Simulation summary

Within r2SCAN+rVV10, Nb (110)/ZrTe5 (010) is found to have a work per unit area to separate the interface into two free surfaces of 1.59 J m-2, a shortest distance across the interface of 2.71 angstrom and a contact potential difference (CPD) of 0.24 eV.

Within r2SCAN+rVV10, a Sr (001) coating on molybdenum disilicide-type MoSi2 (001) is found to have a film–substrate separation of 2.17 angstrom.

AgInS2 (110)/AlGaAs2 (100) [zincblende (110)] was studied in r2SCAN+rVV10, where its reversible work per unit area to separate the interface into two free surfaces equals 1.63 J m-2, its minimum film–substrate interatomic distance equals 2.27 angstrom and its interface dipole Δ equals 0.15 eV.

Within r2SCAN+rVV10, a Ru (0001) coating on ilmenite-type ZnTiO3 (10−14) (remark: this method failed a lab check: a work of adhesion's change between two substrates) is found to have a reversible work per unit area to separate the interface into two free surfaces of 1.63 J m-2, a work of adhesion (capped at twice the metal surface energy) of 1.63 J m-2 and a contact angle (CA) of 120 degrees.

Within r2SCAN with HSE06 band edges, crystalline Ru on amorphous Al2O3 with 7 O/nm² between them (remark: a learned potential made the glass; doubtful) is found to have a Schottky barrier Φp of 2.60 eV.

a Cu3Al electrode on a-HfO2 was studied in r2SCAN meta-GGA (remark: a learned potential made the glass; this method failed a lab check: effective work function on HfO₂), where its eWF equals 3.856 eV.

TiPdGe on 4H-SiC(000-1) was studied in r2SCAN with HSE06 band edges (remark: this method failed its lab check), where its Schottky barrier Φn equals 0.58 eV and its Schottky barrier Φp equals 2.55 eV.

AlZn on amorphous SiO2 was studied in r2SCAN meta-GGA (remark: a learned potential made the glass), where its eWF equals 3.680 eV, its electrode work function (WF) after interface cleavage equals 4.105 eV and its unrelaxed W_sep equals 0.323 J m-2.

I4/mmm Sr2ZnN2(001) on Fm-3m PbSe(100) was studied in r2SCAN+rVV10, where its work per unit area to separate the interface into two free surfaces equals 0.69 J m-2, its shortest distance across the interface equals 2.40 angstrom and its interface dipole Δ equals -2.00 eV.

a CuZn (110) coating on Si-ended 312 MAX-type Ti3SiC2 (0001) was studied in r2SCAN+rVV10, where its reversible work per unit area to separate the interface into two free surfaces equals 2.86 J m-2, its work of adhesion (capped at twice the metal surface energy) equals 2.86 J m-2, its contact angle (CA) equals 39 degrees and its film–substrate separation equals 1.91 angstrom.

Within r2SCAN+rVV10, MgO (100)/graphene (remark: this method missed its lab check) is found to have a film electronic permittivity (out-of-plane) of 3.02.

Within r2SCAN+rVV10, TbHg (100)/ZnAl2O4 (100) (remark: this method failed a lab check: work of separation) is found to have a work per unit area to separate the interface into two free surfaces of 4.01 J m-2.

TaRh3 on 4H-SiC (000-1) was studied in r2SCAN meta-GGA, where its interface energy per unit area equals 0.86 J m-2.

a W electrode on a-ZrO2 was studied in r2SCAN with HSE06 band edges (remark: a learned potential made the glass; doubtful), where its Schottky barrier Φp equals 3.858 eV.

Within r2SCAN with hybrid band edges, the a-Sr0.6Mg0.4O/4H-SiC heterojunction (remark: a learned potential made the glass) is found to have a hole injection barrier of 2.302 eV.

PtBi on ZnO (10-10) was studied in r2SCAN with HSE06 band edges (remark: this method failed its lab check), where its Schottky barrier Φn equals 0.05 eV and its Schottky barrier Φp equals 2.44 eV.

Within r2SCAN meta-GGA, crystalline NbTi on amorphous ZrO2 with 2 O/nm² between them (remark: a learned potential made the glass; this method failed its lab check) is found to have an eWF of 3.450 eV.

(11-21)-oriented Er3Si5 contact on (001)-oriented silicon, with antimony substituted for silicon at the interface (0.42·10¹⁴ at./cm²) was studied in r2SCAN meta-GGA (remark: a nearly equal site gives another shift; the reference site may not be converged; an idealized interface; this method failed its lab check), where its interfacial segregation energy (Si bulk reference) equals -1.25 eV and its segregation energy from bulk Er3Si5 equals -0.70 eV.

Within r2SCAN+rVV10, PtSi (100)/SnSe (010) [Cmcm] (remark: this method failed a lab check: work of separation) is found to have a work per unit area to separate the interface into two free surfaces of 1.05 J m-2.

Pt2Si (101)/Sr4P2O (001) was studied in r2SCAN+rVV10, where its shortest distance across the interface equals 2.49 angstrom and its interface dipole Δ equals 2.41 eV.

Within r2SCAN meta-GGA, a crystalline MoNbN2 electrode on a-HfSiO4, with 7 O/nm² at the interface (remark: a learned potential made the glass) is found to have an electrode work function (WF) after interface cleavage of 6.046 eV.

Within r2SCAN+rVV10, Nb6C5 (021)/FeP2 (010) is found to have a shortest distance across the interface of 1.77 angstrom and an interface dipole Δ of -1.73 eV.

Mn3Ga (001)/InGaP2 (100) [zincblende (110)] was studied in r2SCAN+rVV10 with HSE06 band edges (remark: this method failed a lab check: a barrier's change between two metals on one substrate), where its Schottky barrier Φn equals 0.75 eV and its Schottky barrier Φp equals 1.03 eV.

BaSnO3/SrHfO3 on SrZr0.75Ge0.25O3(001) was studied in a dielectric-dependent hybrid+SOC (remark: this method failed a lab check: barrier for electrons), where its conduction band lineup (SrHfO3 measured from BaSnO3) equals 2.949 eV.